A15 Nb$_{3}$Pt in Pm$\bar{3}$n, no. 223, tungsten dopant on a platinum site, 1 in 8 / BEEF-vdW (remark: doubtful: it includes the strain energy of another functional's geometry) / substitutional energy 0.97 eV